We ran r²SCAN on PtPd3Fe2 (Cmmm, orthorhombic) and found that its imaginary dielectric function ε2 (interband only) at 0.5 eV is 78, its imaginary dielectric function ε2 (interband only) at 0.75 eV is 49, its imaginary dielectric function ε2 (interband only) at 1 eV is 40, its imaginary dielectric function ε2 (interband only) at 1.25 eV is 37, its imaginary dielectric function ε2 (interband only) at 1.5 eV is 34 and its imaginary dielectric function ε2 (interband only) at 2 eV is 26.

We ran r2SCAN+rVV10 on AlSiSe (R-3m) and found that its effective mass of holes in the a–b plane is 2.1 m_0 and its c-axis hole effective mass is 0.18 m_0.